{"compound": "NiTi3N4", "space_group": "P21/m", "method": "r²SCAN", "volume [Å³ per atom]": 10.4}
{"compound": "Zn2HfGeO6", "space_group": "R3, rhombohedral", "method": "r²SCAN", "volume [Å³ per atom]": 10.7}
{"compound": "MgRu2Te5", "space_group": "I4/mcm, tetragonal", "method": "r²SCAN+rVV10", "volume [Å³ per atom]": 24.5}
{"compound": "beta-copper(II) orthovanadate", "method": "r²SCAN+U", "compression modulus [GPa]": 84, "lab value": "Cu3V2O8 (phase not stated): bulk modulus 52 GPa"}
{"compound": "KAcGe", "space_group": "Pnma", "method": "r²SCAN", "mass per unit volume [g/cm3]": 5.05, "energy relative to competing phases [meV atom⁻¹]": 99, "cohesive energy per atom [eV atom⁻¹]": 3.22}
{"compound": "Cs4(OCN)Cl3", "space_group": "I4mm", "method": "HSE", "calculated E_g^dir [eV]": 5.59}
{"compound": "Si6B7P7H36", "space_group": "C2", "method": "GLLB-SC", "electronic band gap (DFT, GLLB-SC) [eV]": 6.96}
{"compound": "Ba2Ga2Se5", "space_group": "Pbca, orthorhombic", "method": "r²SCAN", "volume [Å³ per atom]": 29.4}
{"compound": "NiAl3Ge3", "space_group": "Cmcm, orthorhombic", "method": "r²SCAN", "magnetic moment per atom [μB per atom]": 0.00}
{"compound": "TiCr2GeC2", "space_group": "P63/mmc", "system": "double counting: fixed, bands: r2scan, kelvin: 600", "method": "r²SCAN+DMFT at 600 K with a fixed double counting, paramagnetic", "charge gap of the paramagnetic DMFT solution [eV]": 0.0, "largest long-time local moment (z component, paramagnetic DMFT) [Bohr magnetons]": 0.85, "largest equal-time local moment ⟨m_z²⟩^(1/2) from dynamical mean-field theory (DMFT) [Bohr magnetons]": 2.10}
{"compound": "YNi4PSe4", "space_group": "P3, trigonal", "method": "r²SCAN+rVV10", "energy relative to competing phases [meV atom⁻¹]": 68, "cohesive energy per atom [eV atom⁻¹]": 4.64, "density of states at the Fermi energy [per eV per atom]": 0.48}
{"compound": "TaOs2", "space_group": "I41/amd, tetragonal", "method": "r²SCAN", "modulus of rigidity [GPa]": 144, "Young modulus [GPa]": 376}
{"compound": "chalcopyrite AgGaSe2", "space_group": "I-42d", "system": "(110) surface", "method": "r²SCAN", "ionization potential [eV]": 5.93}
{"compound": "Hf2Se5", "space_group": "P21/m, monoclinic", "method": "r²SCAN+rVV10", "volume [Å³ per atom]": 24.4}
{"compound": "CaCu3O4", "space_group": "Pm-3n, cubic", "method": "r²SCAN+U", "modulus of rigidity [GPa]": 70, "Young modulus [GPa]": 184}
{"compound": "TlAgMoS4", "space_group": "I-4, tetragonal", "method": "HSE", "calculated E_g^dir [eV]": 2.06}
{"compound": "SiN2O7", "space_group": "P-1, triclinic", "method": "r²SCAN+rVV10", "calculated E_g^dir [eV]": 1.56}
{"compound": "zinc-blende cobalt mononitride", "method": "r²SCAN", "modulus of rigidity [GPa]": 55, "Young modulus [GPa]": 151}
{"compound": "NiPd5In2", "space_group": "P4/mmm, tetragonal", "method": "r²SCAN", "enthalpy of formation [eV atom⁻¹]": -0.42}
{"compound": "Mn2Co4Ga", "space_group": "Pmmn, orthorhombic", "method": "r²SCAN", "volume [Å³ per atom]": 11.5}
{"compound": "BiCu4O4", "space_group": "I4/mmm, tetragonal", "method": "r²SCAN+rVV10", "magnetic moment per atom [μB per atom]": 0.00}
{"compound": "Y2Ga3", "space_group": "Immm, orthorhombic", "method": "r²SCAN", "volume [Å³ per atom]": 21.6}
{"compound": "La2PNSe4", "space_group": "P21", "method": "r²SCAN+rVV10", "enthalpy of formation [eV atom⁻¹]": -1.52}
{"compound": "Ga2Sn2O3", "space_group": "P63/mmc, hexagonal", "method": "r²SCAN+rVV10", "magnetic moment per atom [μB per atom]": 0.00}